BN (space group No. 216), manganese replacing boron, net spin moment: 3 μB for charge +1, 4 μB for charge 0, metastable defect configuration for charge +1
functional: r2SCAN
remark: a lower electronic state was found; such energies were too low in their lab check
E_em for electron capture at q = +1 (vertical, if radiative): 3.00 eV
vertical electron photoionization energy of the defect in charge state 0: 4.09 eV
vertical optical emission energy, defect to valence band, charge 0 before capture: 0.91 eV
E_abs for hole photoemission to the valence band from q = +1 (vertical): 1.99 eV

reaction Al(CH3)3* → Al(CH3)2* + CH3* on Rh(111) precovered with 1.3 hfac per nm², 1.57 nm² cell, hfac: hexafluoroacetylacetonate
functional: harmonic transition-state theory on rev-vdW-DF2
remark: this method missed its lab check on clean surfaces' barriers; an adsorbed state may be short-lived; may be too fast, as any rise to the separated fragments isn't counted
log10(k_1/s⁻¹), forward step, T = 200 °C: 11.2
log10(k_1/s⁻¹), forward step, T = 300 °C: 11.5
log10(k_1/s⁻¹), forward step, T = 400 °C: 11.7

HF-modified H:Si(100)-(2×1) (0.8 added HF/nm², originally one H per dimer atom), recoil ejection of H from the surface, 1.18 nm² slab at 0 K, H launched along the outward normal from 0.01 Å below the top atom, 1 bond to substrate Si
functional: r2SCAN molecular dynamics
remark: not checked against measurements
estimated final outward KE of ejected H following a recoil of 3.705 eV: 0.09 eV
estimated final outward KE of ejected H following a recoil of 5.208 eV: 1.64 eV

initially bare rutile GeO2(110), after replacing 5.6 O per nm² by 2 Cl each, 1.07 nm² cell
functional: r2SCAN+rVV10
remark: a rebuilt layer, which a real surface needn't reach; from a provisional projection; sensitive to the slab's thickness
mean pre-modification ICOHP of the unbroken back bonds to O for a lifted surface Ge atom that binds 3 added Cl: -5.39 eV
average ICOHP of the intact Ge–O back bonds after modification for a lifted surface Ge atom bonded to 3 added Cl: -7.53 eV

antiparallel bilayer of H-WTe2 on PtS2 in AbC CbC stacking, stacking sequence read from the bottom up, capital letters denote anions, lattice-matched by strain
functional: optB86b-vdW
remark: not checked against measurements
ΔV (top vacuum − bottom vacuum): 182.4 mV

bare W(110), ordered monolayer of the carboxylic acid C13H26O2 (R-COOH → RCOO* + ½ H2, R = dodecyl), 4.72 molecules per nm², 1 per cell
functional: optB88-vdW on rev-vdW-DF2 geometries
remark: this kind of calculation missed its lab check; such changes were mostly too negative; noisy by about 0.05 eV; a carboxylate has bent over, and binds through its carbon too
WF shift vs. uncoated substrate: -1.09 eV

CaF2(111) surface, ligand transfer F* + TiCl4 → Cl* + TiFCl3, which hands Cl to a top Ca atom (originally bonded to 7 F), surface unit cell of 1.52 nm²
functional: transition-state theory on rev-vdW-DF2//r2SCAN+rVV10
remark: r2SCAN+rVV10 missed its lab check on barriers; a higher saddle may lie on the way
log10 of the pseudo-first-order rate constant in s⁻¹ per free site, from the gas at 1 Torr and 150 °C: -0.2
log10 of the pseudo-first-order rate constant in s⁻¹ per free site, from the gas at 1 Torr and 250 °C: -0.2
log10 of the pseudo-first-order rate constant in s⁻¹ per free site, from the gas at 1 Torr and 350 °C: -0.2
lg(k/s⁻¹) at 150 °C, reactant already adsorbed: 2.7
lg(k/s⁻¹) at 250 °C, reactant already adsorbed: 4.4
lg(k/s⁻¹) at 350 °C, reactant already adsorbed: 5.5

fragmentation of surface-bound Ru(CH2CHCHCH2)(CO)3 into surface-bound Ru(CH2CHCHCH2)(CO)2 and CO on the (0001) face of ruthenium initially covered by 7.5 CO/nm², 1.59 nm² surface supercell
functional: optB88-vdW//rev-vdW-DF2
remark: the same calculation in rev-vdW-DF2 missed its lab check on clean surfaces' barriers; the saddle has no imaginary mode on a rigid slab
activation energy from the adsorbed reactant: 0.00 eV
apparent activation energy relative to the gas-phase reactant: -2.83 eV